DFT results

Crystal  System  Theory  Mean interatomic distance from F to its bonded neighbors [Å]
monoclinic (P21/c) HfO2 with La on 12.5% of the cation sites and F on 6.25% of the anion sites  stress-free, one quasi-random Hf28La4O60F4 cell  r²SCAN+rVV10  2.250